Simulation summary

| formula | case | method | remark | result |
|---|---|---|---|---|
| Si$_{28}$B$_{6}$P$_{4}$O$_{75}$ glass (a borophosphosilicate with Si, B and P in the atomic proportions 14:3:2) | reaction P=O + HCl → P(Cl)-OH of one molecule with one P=O bond, 2-bond average, typical sites | rev-vdW-DF2 on r²SCAN+rVV10 geometries | barely checked against measurements; the glass is a bond-switching model; probably about 0.2 eV too low, to judge by coupled cluster on molecules; many such bonds gave no path; the molecule may have easier ways to react; at some sites it includes a lasting rearrangement of the glass | ΔE‡ (relative to the separated gas molecule and glass) 0.90 eV |
| dried amorphous SiO2, with strained, exposed Si and 1.4 free OH per nm² | reaction O-H* + WF6 → O-WF5* + HF (first ligand exchange), cell area 1.45 nm² | HSE06-D3(BJ)//r²SCAN+rVV10 | r2SCAN+rVV10 missed its lab check on barriers; one patch of a glass that a learned potential made | ΔE‡ relative to separated reactants 0.33 eV; reverse activation energy relative to the adsorbed products 1.16 eV |